First-principles data

| Compound | System | Theory | Remark | Hf 4f7/2 binding energy (referenced to the vacuum level of the adsorbate-free surface, calibrated to one measured line) [eV] |
|---|---|---|---|---|
| clean (-111)-oriented monoclinic HfO2 surface | surface Hf atom (bonded to 6 O and H; 1.4 Å below the adsorbate-free surface's top heavy atom) beside intact adsorbed SiH3(NiPr2), adsorbed at an areal density of 0.76/nm² | PBEsol ΔSCF on r²SCAN+rVV10 geometries | its lab check passed, but had no case like this; its calibration, in a metal, may not carry over; at best metastable, as a reacted form is lower; less sure for a transition metal in a compound | 21.21 |